First-principles data

We ran PBEsol ΔSCF on r2SCAN+rVV10 geometries on a surface Hf atom (bonded to 6 O, and to Br of the adsorbate; 1.7 Å below the adsorbate-free surface's top heavy atom; one of 2 alike) beside the adsorbed product of the step O-H* + HfBr4 → O-HfBr3* + HBr on monoclinic HfO$_2$($\bar{1}$11) hydroxylated to 2.3 bridged and 2.3 terminal OH groups/nm² (adsorbed at an areal density of 0.76/nm²) (remark: its lab check passed, but had no case like this; the product may have lower forms; less sure for a transition metal in a compound) and found that its core-level Hf 4f7/2 binding-energy shift (relative to the substrate's own line) is 0.08 eV.
When a Hf atom (in Cl3H2HfO3Zr; bonded to 3 O, and to 2 O of the surface) of the adsorbed product of the step Hf-O-H* + ZrCl4 → Hf-O-ZrCl3* + HCl (earlier: HfCl4 binds at O-H and loses Cl as HCl, then H2O replaces the grafted group's Cl with OH, releasing HCl (three times)) on silanol-terminated SiO$_2$ (α-cristobalite, (101) face) with 4.9 single ≡Si–OH sites per nm² (adsorbed at an areal density of 0.61/nm²) is calculated with HSE06 ΔSCF on r2SCAN+rVV10 geometries (remark: not checked against measurements; the product may have lower forms; less sure for a transition metal in a compound), the core-level Hf 4f7/2 binding-energy shift (relative to Hf bonded to 4 Cl in gaseous HfCl4) is -1.13 eV.